low-density a-InGaZnO4 model with ρ = 4.75 g·cm⁻³, Zn atom (bonded to 4 O; 3.96 Å from the defect) at an O vacancy holding one H (charge +1; as H on metal; the missing O was bonded to 2 In and 1 Zn; nearest metals In at 1.7 Å, In at 2.4 Å, Ga at 3.1 Å, Zn at 3.3 Å and In at 3.6 Å)
functional: LAK on r²SCAN geometries
remark: such values missed their lab check; a learned potential made the glass
C_Q(⁶⁷Zn): 33.8 MHz